compound  symmetry  system  method  remark  result
Ca3MoO6 (calcium molybdenum oxide)  R-3, No. 148  (11-20) face, terminated by CaO (out of CaO2), with 2 O, Ca, 2 O, 2 Mo, 2 O, Ca, 2 O, CaO2 and 2 Ca beneath, from the bulk band edges  HSE06 hybrid DFT  -  conduction band minimum below the vacuum level 2.5 eV
low quartz (silicon(IV) oxide)  -  Si vacancy defect neighboring a S atom occupying an O lattice site  PBE0  S_O(+2) may not be converged; the host may rearrange around S_O(+2)  binding energy for (S_O–v_Si)²⁺ from S_O²⁺ + v_Si⁰ (> 0 is attractive) 12.85 eV
theta-aluminium oxide  -  Mg atom occupying an Al lattice site neighboring a Ga atom occupying an Al lattice site  HSE06 hybrid DFT  shallow levels aren't counted  q_max (most positive stable charge) 1 e; minimum stable charge -1 e
MgAlON  Pca21  (100) surface, ending in MgAlN over O  r2SCAN meta-GGA  -  out-of-plane displacement of outer magnesium atoms (positive away from the slab centre) -0.12 Å; out-of-plane displacement of outer aluminum atoms (positive away from the slab centre) -0.32 Å; out-of-plane displacement of outer nitrogen atoms (positive away from the slab centre) -0.03 Å
Pd-In compound Pd3In7  Im-3m, No. 229  (100) face, terminated by half a layer of In, with 4 In beneath  r2SCAN meta-GGA  -  surface formation energy 1.1 J/m²
(10-11) alpha-sodium ferrite surface  -  terminated by half a layer of Na, with O beneath, from the bulk band edges  HSE06 hybrid DFT  -  conduction band minimum below the vacuum level 2.1 eV
Ba5Mg18Si13 (barium magnesium silicide)  P-62m, No. 189  (11-20) face, Ba-terminated, with 2 Mg, 2 Si, 2 Si and 2 Mg beneath  r2SCAN meta-GGA  -  work function Φ 2.4 eV
half-Heusler yttrium platinum antimonide  -  N atom occupying a Sb lattice site, in the growth that favours it most  r2SCAN with HSE06 band edges  -  formation energy in the +1 charge state with the Fermi level at the valence band maximum 5.27 eV; formation energy in the 0 charge state with the Fermi level at the valence band maximum 4.33 eV; formation energy in the -1 charge state with the Fermi level at the valence band maximum 4.51 eV; formation energy in the -3 charge state with the Fermi level at the valence band maximum 6.19 eV; formation energy in the -4 charge state with the Fermi level at the valence band maximum 7.35 eV